Computed values

At the SevenNet-0 (machine-learned potential) level, SrO$_3$ (space group Aea2, No. 41) (remark: doubtful: it relaxed to a cell whose proportions differ from the given one's by over 8%) shows an elastic Debye temperature θ$_D$ of 277.8 K.